| Crystal | Space group | Case | Theory | Result |
|---|---|---|---|---|
| ordered Mg0.75Cd0.25Te | P-43m, no. 215 | vanadium substituting for cadmium, ordered alloy | DD-RSH-CAM | distance from the V atom to its nearest neighbour, Te (charge +1) 2.70 Å; displacement of the V atom from the lattice site (charge +1) 0.01 Å; distance from the V atom to its nearest neighbour, Te (charge 0) 2.81 Å; displacement of the V atom from the lattice site (charge 0) 0.14 Å |
| ZnTe | F-43m, no. 216 | vanadium substituting for zinc | DD-RSH-CAM | distance from the V atom to its nearest neighbour, Te (charge +1) 2.64 Å; displacement of the V atom from the lattice site (charge +1) 0.08 Å; distance from the V atom to its nearest neighbour, Te (charge 0) 2.71 Å; displacement of the V atom from the lattice site (charge 0) 0.14 Å; distance from the V atom to its nearest neighbour, Te (charge -1) 2.67 Å; displacement of the V atom from the lattice site (charge -1) 0.12 Å |